CsK2InBr4 (space group I4/mmm) was studied in LDA (remark: doubtful: it includes the strain energy of another functional's geometry), where its energy of mixing ΔE$_{mix}$ (reference states: K$_{3}$InBr$_{4}$ and Cs$_{3}$InBr$_{4}$, both in space group I4/mmm) equals 20.46 meV/atom.